Simulation summary

Formula & Theory & Remark & Result \\
\hline
F on As's site in free-standing monolayer arsenene (buckled honeycomb) & HSE06 & - & most stable charge state for E_F at midgap 0.00 e; largest stable q (signed) 0.00 e; q_min (stable charge states) -1 e \\
freestanding 1T-HfS2 monolayer with one Li adatom & rev-vdW-DF2 & - & most stable charge state for E_F at midgap 1 e \\
Fe_ad on free-standing ML h-BN & HSE06 & - & most stable charge state for E_F at midgap 0.00 e; largest stable q (signed) 1 e; q_min (stable charge states) -1 e \\
interstitial atom of Mo sitting inside the free-standing MoSi2N4 monolayer & rev-vdW-DF2 & - & most stable charge state for E_F at midgap 0.00 e \\
Se on S's site beside a vacancy of S in the same plane in free-standing monolayer 2H-MoS2 & dielectric-dependent range-separated hybrid r2SCAN & a charge is only barely stable & most stable charge state for E_F at midgap 0.00 e; largest stable q (signed) 1 e; q_min (stable charge states) -1 e \\
an adatom of Cl on the S face on free-standing monolayer WSSe (Janus 2H) & rev-vdW-DF2 & - & most stable charge state for E_F at midgap 0.00 e \\
Pb substitutional at the Sn site of freestanding single-layer 1T-SnSe2 & dielectric-dependent range-separated hybrid r2SCAN & a charge is only barely stable & most stable charge state for E_F at midgap 0.00 e; largest stable q (signed) 0.00 e; q_min (stable charge states) -2 e \\